Calculated properties

- triclinic Ge4Se3S (P-1, #2), interstitial As atom, ordered structure, atoms exchanged with the bulk elements: r²SCAN+rVV10 with HSE06 band edges (remark: a lower state may be missing; not checked against measurements) defect formation energy with E_F halfway between the VBM and CBM 1.32 eV, most stable charge state with the Fermi level at midgap -1 e
- rutile MgF2 (P42/mnm), N on F's site, with the pure elements as reservoirs: r²SCAN with HSE06 band edges (remark: not checked against measurements) defect formation energy with E_F halfway between the VBM and CBM 8.61 eV, most stable charge state with the Fermi level at midgap 0.00 e
- baddeleyite (ZrO2), H replacing O, 4e lattice site, 3 Zr and 1 O in the nearest-neighbour shell, mean separation 2.21 Å, formation energies referenced to the elements in their standard phases: rev-vdW-DF2 with HSE06 band edges (remark: not checked against measurements) defect formation energy with E_F halfway between the VBM and CBM 3.74 eV, most stable charge state with the Fermi level at midgap 1 e
- rutile SnO2 (P42/mnm), interstitial Al, with the pure elements as reservoirs: HSE (remark: a lower state may be missing; not checked against measurements) defect formation energy with E_F halfway between the VBM and CBM -5.09 eV, most stable charge state with the Fermi level at midgap 3 e, formation energy in the +3 charge state with the Fermi level at the valence band maximum -9.38 eV